First-principles data

transition-state theory on rev-vdW-DF2//r²SCAN+rVV10 gives the reaction OH* + CF3C2H4SH → C3H4F3S* + H2O on methylated amorphous SiO₂ with 2.8 × 10¹⁴ Si-CH₃/cm² and 1.4 × 10¹⁴ OH/cm² (SiOCH model) (in-plane cell area 1.45 nm², pressure of the gas 10 Pa) (remark: not checked against measurements; one patch of a glass that a learned potential made; the slab may have a lower form) an activation energy from the local Arrhenius slope for gaseous product desorption at 250 °C of 0.21 eV and a 250 °C desorption rate constant of the gaseous product, as log10(k/s⁻¹) of 12.3.
HSE06 ΔSCF on r²SCAN geometries gives a random atom in amorphous oxide with a metal composition of In:Ga:Zn = 2:1:3 (defect-free) (remark: not checked against measurements; a learned potential made the glass) a Ga 2p XPS binding-energy shift from the element's mean in the defect-free film (4-site average) of 0.05 eV, a lowest Ga 2p core-level shift among 4 sites, relative to the mean Ga 2p binding energy of the defect-free film of -0.11 eV, a maximum ΔE_B(Ga 2p) over 4 sites, referenced to the mean for Ga in the defect-free film of 0.18 eV, an intersite spread in the chemical shift of the Ga 2p photoelectron binding energy (1σ, 4 sites) of 0.12 eV, an In 3d XPS binding-energy shift from the element's mean in the defect-free film (4-site average) of 0.11 eV and a lowest In 3d core-level shift among 4 sites, relative to the mean In 3d binding energy of the defect-free film of -0.25 eV.
optB88-vdW//r²SCAN+rVV10 gives the reaction HfCl4 → HfCl3* + Cl* at a full inhibitor layer of hexanethiol (bound by HexSH → C6H13S* + ½ H2; 5.7 per nm²), less one molecule per cell, on clean Ru(0001) surface (cell footprint 1.57 nm²) (remark: not checked against measurements; the inhibitors move aside, over an unknown barrier; the top may be a constrained point on the way into the layer) a ΔE‡ relative to the separated reactants of 0.46 eV and an E_TS(inhibited) − E_TS(uninhibited), each at its best site of 2.71 eV.
r²SCAN + T-matrix and Boltzmann transport predicts that Ga-site P in alpha-Ga₂O₃ (defect charge +2, conc. 1E20 cm-3, temp. 300 K, relaxation-time approx., w/o free-carrier scattering) (remark: this method missed its lab check on dopants that give free carriers; the defect's scattering is probably a little low) has a phonon frequency f_50 at 50% of the accumulated κ_ph of 2.5 THz and a phonon mean free path ℓ at which the normalised accumulated κ is 50% of 70 nm.
RPBE//rev-vdW-DF2 gives the reaction CNH2* → NH2* + C* on Si-terminated ZrSi2(021) (axes c < a < b) (remark: not checked against measurements) a ΔE_rxn (species adsorbed separately) of -1.64 eV.
PBEsol on r²SCAN+rVV10 geometries predicts that a free-standing (001) film of 6 cation layers cut from polar orthorhombic (Pca21) ZrO2 (polar axis c, 1×2 cell, with 2 × (OH⁻ added on the positive face and H⁺ added on the negative face), doped with 1 Si for Zr per 53 Å² cell, dopants in the outermost cation layer at the polarization's positive face) (remark: the same calculation in r2SCAN+rVV10 missed its lab check) has a seg. energy vs. mid-slab position (negative = favourable) of -1.028 eV per Si.
DFT (PBEsol) predicts that tetragonal (P42/nmc) HfO₂ co-doped with 12.5 at.% Lu and 12.5 at.% Ta (cation basis) (cell and ions relaxed to zero stress, single Hf₂₄Lu₄Ta₄O₆₄ SQS cell) (remark: not checked against measurements) has a shortest pseudocubic lattice parameter of 5.066 Å, a middle pseudocubic lattice parameter of 5.079 Å and a pseudocubic long-axis length of 5.156 Å.
RPBE predicts that Cu at the coincidence interface of Rh(111) with Si-terminated 3C-SiC(111) (one solute atom per 0.75 nm², matched at 4:3 surface cells, rotated by 30°, SiC strained by 0.7% and 0.7%) (remark: the same calculation in r2SCAN missed its lab check; an idealized interface, with no sites tried inside the SiC; the conductor would break within itself first; includes a transfer of charge that parted faces wouldn't have) has a solute-induced change in the work of separation per solute atom in the Rice-Wang model, solute on the SiC side after fracture (negative = embrittling) of -0.08 eV.